Within r2SCAN+rVV10, triclinic C₁₂H₂₈N₂O₄Pd (#2) is found to have a ΔEf of -0.34 eV/atom.
Y2RhCu (P21/m) was studied in r2SCAN meta-GGA, where its ΔEf equals -0.58 eV/atom.
Within r2SCAN meta-GGA, tetragonal RuPtAl₂ (#123) is found to have a ΔEf of -1.01 eV/atom.
Within r2SCAN+rVV10, monoclinic Ge(BF₄)₂ (#5) is found to have a ΔEf of -2.81 eV/atom.
Within r2SCAN meta-GGA, rhombohedral MgHfSn₂ (#166) is found to have a ΔEf of -0.15 eV/atom.
Within r2SCAN meta-GGA, orthorhombic ZrW₆Mo₅ (#71) is found to have a ΔEf of 0.03 eV/atom.
orthorhombic Cu₂O₃ (#65) was studied in r2SCAN meta-GGA, where its ΔEf equals -0.55 eV/atom.
BaCa2MgPt (P4/mmm) was studied in r2SCAN meta-GGA, where its ΔEf equals -0.46 eV/atom.
Sc2TiPtN (P4/mmm) was studied in r2SCAN meta-GGA, where its ΔEf equals -1.36 eV/atom.
Within r2SCAN meta-GGA, hexagonal Hf₆FeGa₂ (#189) is found to have a ΔEf of -0.32 eV/atom.
hexagonal Y₆GaSn₂ (#189) was studied in r2SCAN meta-GGA, where its ΔEf equals -0.71 eV/atom.
Within r2SCAN meta-GGA, orthorhombic AuCrGeSe₃ (#63) is found to have a ΔEf of -0.40 eV/atom.